Experiment gives CdS (P63mc) an electron affinity of 4.5 eV (approximate value). Within HSE06@PBE, the (11-20) surface plane of wurtzite CdS (t_film = 6.3 Å) is found to have an electron affinity of 3.90 eV. Experimentally, PbS (Fm-3m) has an electron affinity of 4.6 eV (300 K). The (110) surface plane of galena (PbS) (t_film = 8.3 Å) was studied in DFT-PBEsol, where its electron affinity equals 3.38 eV.